Simulation summary

When the gas-phase dissociative electron attachment e⁻ + NbO(OMe) → NbO + OCH3⁻ is calculated with CCSD(T)//ωB97X-D3(BJ) (remark: not checked against measurements; some of this molecule's thresholds have a large triples correction), the thermochemical onset at 0 K is 2.69 eV. We ran HSE06 on the N–Si complex (N_O–Si_Hf) in m-HfO2 (charge +2, spin 1/2, on the O site with 3 Hf at a mean 2.08 Å, about C1 symmetry, nucleus: N with 1 O at 1.36 Å, 1 Si at 1.82 Å and 1 Hf at 2.22 Å, part of the defect and with the most spin) and found that its nitrogen-14 hyperfine interaction tensor eigenvalue closest to zero is -0.90 MHz, its principal component of A(¹⁴N) with the second-largest magnitude is -3.07 MHz, its A(¹⁴N) principal value (largest in magnitude) is 121 MHz and its core contribution to A_iso(¹⁴N) is -41.1 MHz. We ran HSE06 (partly with r2SCAN force constants) + T-matrix and Boltzmann transport on Li at an interstitial site in cubic InP [F-43m, cubic] (charge state +1, free-carrier scattering neglected) (remark: the same calculation in r2SCAN missed its lab check on dopants that give free carriers; the defect's scattering is probably a little low) and found that its lattice heat conductivity for 1 × 10¹⁷ defects per cubic centimetre at room temperature is 71.7 W/m·K, its κ_lat(300 K) at a defect concentration of 1×10¹⁸ cm⁻³ is 71.2 W/m·K, its lattice thermal conductivity at room temperature for a defect concentration of 1 × 10¹⁹ cm⁻³ is 67.4 W/m·K, its phonon thermal conductivity at room temperature and a defect density of 1 × 10²⁰ cm⁻³ is 48.4 W/m·K and its κph (T = 300 K, n_def = 1 × 10²¹ cm⁻³) is 22.8 W/m·K. When CH2C(CH)O* → CHCO* + CH2* on Cu(111) is calculated with RPBE//rev-vdW-DF2 (remark: not checked against measurements), the energy change of the surface reaction, each species adsorbed on its own is 0.17 eV. We ran r2SCAN+rVV10 on wurtzite Al0.75Sc0.25N with Mg on 18.8% of the cation sites and compensating vacancies on 6.25% of the N sites (stress-free, one quasi-random Al27Sc12Mg9N45 cell) and found that its average effective coordination number of N is 3.8 and its mean interatomic distance from N to its bonded neighbors is 1.952 Å. When the reaction AsH3(g) + Cl* → AsH2* + HCl(g) (exchange with a surface group; the two bonds swap partners) at a surface Si atom on chlorine-terminated Si(001)-2×1 surface (computational cell spanning 2.36 nm^2) is calculated with HSE06-D3(BJ)//r2SCAN+rVV10 (remark: not checked against measurements), the adsorption energy prior to reaction (negative values indicate binding) is -0.19 eV, the reaction energy from separated reactants to separated products is 0.17 eV and the relative energy of the adsorbed product state before desorption (separated reactants = 0) is 0.34 eV. When a full inhibitor layer of aniline (bound by aniline → C6H6N* + H*, opening a bond of the surface) on hydrogen-passivated Si0.5Ge0.5(100)-(2×1) surface with a single H on every dimer atom (surface cell area 1.22 nm², 3.3 molecules nm⁻²) is calculated with r2SCAN+rVV10 (remark: this layer may not form), the maximum pinhole diameter after loss of the most weakly bound molecule is 3.7 Å, the covered area fraction (van der Waals spheres) is 0.94, the largest opening diameter is 1.1 Å and the mean height of the topmost atoms of the molecules above the surface is 5.2 Å. When a surface Zr atom (bonded to 6 O, and to Cl of the adsorbate; 1.5 Å below the adsorbate-free surface's top heavy atom) beside reacted SiH2Cl2 (split into SiH2 (on O) and 2 × Cl (on Zr)) on hydroxylated m-ZrO2(-111) at a bridging OH coverage of 4.5 nm⁻² (θ = 0.75 nm⁻²) is calculated with PBEsol ΔSCF on r2SCAN+rVV10 geometries (remark: its lab check passed, but had no case like this; its calibration, in a metal, may not carry over; other products may be lower; less sure for a transition metal in a compound), the binding energy Eb of the zirconium 3d5/2 level with respect to the vacuum level of the surface without adsorbates (calibrated to one measured line) is 185.58 eV. When the NiAl(110) slab with one Pt atom substituted at the Ni site 2.1 Å below its Al/Ni-terminated surface is calculated with rev-vdW-DF2, the signed vertical distance of Pt above the clean slab's top atoms is -2.12 Å, the off-site displacement of Pt is 0.02 Å, the shortest Pt–Al distance is 2.55 Å, the shortest Pt–Ni distance is 2.83 Å, the q_Bader(Pt) is -2.58 e and the largest atomic displacement in the host lattice is 0.13 Å. When the gas-phase dissociative electron attachment e⁻ + TaO(OMe) → Ta(OMe)⁻ + O is calculated with ωB97M-V//ωB97X-D3(BJ) (remark: not checked against measurements; spin-contaminated), the thermochemical onset at 0 K is 7.71 eV. We ran DD-PBE0 on HSE06 geometries on Ge on Si's site next to a vacancy of O in alpha-quartz SiO2 [P3221] (charge +1, spin 1/2, about C1 symmetry, nucleus: Si with 4 O at 1.61 to 1.62 Å, 3.2 Å from the atom with the most spin) (remark: this charge is never the stable one) and found that its ∫(ρ↑ − ρ↓) dV over the atom's Voronoi cell is 0.007 electrons. We ran PBEsol ΔSCF on r2SCAN geometries on interstitial H next to interstitial O in beta-Si3N4 [P63/m] (charge +1, atom: O with 1 H at 0.98 Å and 1 N at 1.49 Å, part of the defect) (remark: such values missed their lab check; less sure, as charge may have moved towards the hole) and found that its O 1s core-level binding energy shift relative to substitutional O on the N site in charge state +1 is 0.01 eV. When the gas-phase dissociation Te(OMe) → Te + OCH3 is calculated with r2SCAN-D4//ωB97X-D3(BJ) (remark: not checked against measurements), the dissociation energy at 0 K is 2.02 eV. When interstitial O in non-crystalline In-Ga oxide of metal ratio In:Ga = 3:1 (at a site where it rests at charge 0 as a peroxide ion, with O bonded to Ga at 2.03 Å, Ga at 2.03 Å, In at 2.22 Å, and O bonded to In at 2.25 Å, In at 2.29 Å) is calculated with HISS (remark: a learned potential made the glass; not checked against measurements, and a related check on crystals missed; a single hole may be bound too weakly; one site in one model), the Ec − ε(0/1-) is 0.58 eV, the Ec − ε(1-/2-) is 1.94 eV, the ε(0/1-) − Ev is 2.71 eV and the ε(1-/2-) − Ev is 1.35 eV. When the reaction Al-O + H2O → Al-OH + H-O of one molecule with one Al-O bond in a-Al2O3 (one typical bond, r = 1.78 Å, θ(Al–O–Al) = 129°/136° to it, nearest neighbors of attacked Al: 5 O, of leaving O: 3 Al) is calculated with r2SCAN+rVV10 (remark: a learned potential made the glass; other bonds change too), the zero-point correction ΔE_ZPE for the intact molecule adjacent to the bond before reaction (vs. isolated molecule and pristine glass) is 0.15 eV. When a cell of 16 MgO formula units in the NaCl structure with 8 Be substituting for Mg (P1, one SQS, σij = 0, pseudocubic frame with a ≤ b ≤ c) is calculated with r2SCAN+rVV10 (remark: this method missed its lab check; the rock-salt cell is probably only metastable), the ω_soft (E ∥ a) is 79 cm-1, the polar soft-mode frequency ωSM along b is 79 cm-1, the frequency of the soft mode polarized along c is 79 cm-1, the soft-mode fraction of the ionic dielectric constant along a is 0.32, the fraction of the b-axis ionic permittivity due to the soft mode is 0.28 and the proportion of the ionic dielectric response along c arising from the soft phonon is 0.33. When an S atom (in F3S; bonded to 3 F, and to Si of the surface) of reacted SF6 (split into F3S (on Si) and 3 × F (on Ti)) on clean C54-TiSi2(001) slab (θ = 0.64 nm⁻²) is calculated with RPBE ΔSCF on r2SCAN+rVV10 geometries (remark: not checked against measurements; the thin slab distorts; the surface is metastable, as it has a lower form; other products may be lower), the S 2p3/2 binding energy shift relative to S bonded to 6 F in gas-phase SF6, with the work function of the adsorbate-free surface added is -9.53 eV. We ran r2SCAN+rVV10 on BuSH adsorbed on bare Ge(100), with buckled dimers (p(2×2)) (intact molecule, surface coverage 0.78 nm^-2) and found that its deformation energy of the substrate is 0.11 eV, its adsorbate contribution to the deformation energy is 0.06 eV, its ΔE_int of the deformed adsorbate and slab is -1.48 eV and its E_ads,nl (nonlocal dispersion part of the adsorption energy) is -0.40 eV. We ran ωB97M-V//ωB97X-D3(BJ) (ωB97X-V for some structures) on the gas-phase ligand exchange WF6 + BH3 → WHF5 + BH2F and found that its Eckart tunneling correction factor for the highest transition state at 100 °C is 1, its Eckart tunneling correction factor for the highest transition state at 200 °C is 1, its Eckart tunneling correction factor for the highest transition state at 300 °C is 1 and its Eckart tunneling correction factor for the highest transition state at 400 °C is 1. We ran CCSD(T)//ωB97X-D3(BJ) on electron-impact cracking of MoO2Br gas to MoO2⁺ + Br + 2e⁻ (remark: not checked against measurements; some of this molecule's thresholds have a large triples correction) and found that its thermochemical onset at 0 K is 12.44 eV. When an In atom (neighbours O at 2.10, 2.11, 2.14, 2.17, 2.21 and 2.34 Å; nearest metal Zn at 3.12 Å; 2.91 Å from the defect) at interstitial H (charge 0; as H on metal; nearest metals Zn at 1.8 Å, Zn at 1.9 Å, Zn at 2.4 Å, In at 2.6 Å and In at 2.9 Å) in a-In-Zn-O (cation ratio In:Zn = 2:1) is calculated with r2SCAN (remark: a learned potential made the glass; the structure isn't a minimum in HSE06; this form is never the stable one in HSE06), the site-projected s spin magnetisation (PAW sphere) is -0.001 electrons, the np↑ − np↓ within the atomic PAW sphere is -0.002 electrons and the d contribution to the atomic spin moment inside the PAW sphere is 0.000 electrons. We ran DD-RSH-CAM on Mg at an interstitial site in rutile TiO2 (remark: a lower state may be missing; this method missed its lab check) and found that its ε(2+/1+) − Ev is 3.52 eV and its Ec − ε(2+/1+) is 0.57 eV. When polar orthorhombic (Pca21) Hf0.5Zr0.5O2 with Sc on 6.25% of the cation sites and compensating vacancies on 1.56% of the O sites (clamped to the polar phase's (111) plane at +3% biaxial strain, in its own lowest orientation, one quasi-random Hf15Zr15Sc2O63 cell) is calculated with r2SCAN+rVV10, the cell volume per cation is 34.60 Å3 and the mean biaxial stress (tension positive) is 8.2 GPa. When gaseous Zr(NH2)3⁻ (singlet, anion of: triamidozirconium) is calculated with ωB97X-D3(BJ), the energy of zero-point vibrations is 1.904 eV.